Crystal, System, Method, Nb-F distance at the transition state (a bond that the reaction forms) [Å], "Nb-F distance at the transition state (a bond that the reaction breaks, shorter of two) [Å]", "Nb-F distance at the transition state (a bond that the reaction breaks, longer of two) [Å]", Lower bound on the transition state's imaginary frequency [cm-1]
Nb(110) at a terrace loading of 7.3 F/nm², "etch step *NbF2 + *F → NbF3(g) (the Nb is an adatom, and takes F from the terrace), 1.23 nm² cell", r2SCAN+rVV10, 2.58, 3.05, 3.80, 111